Calculated properties

According to r2SCAN, an O atom (bonded to 1 In and 2 Ga; 3.69 Å from the defect) at an O vacancy holding one H (charge -1; as H on metal; the missing O was bonded to 1 In and 2 Ga; nearest metals Ga at 1.8 Å, Ga at 2.0 Å, In at 2.5 Å, Zn at 3.3 Å and Ga at 3.4 Å) in In-Ga-Zn oxide (amorphous, 1:4:1 metal atomic ratio) (remark: such values missed their lab check; a learned potential made the glass; it may ionize in a larger cell; metals trap two of the electrons, and in HSE06 such forms are almost never as stable as charge +1) has a ¹⁷O QCC (C_Q) of 6.39 MHz and an asymmetry η_Q of the quadrupole coupling tensor of 0.52.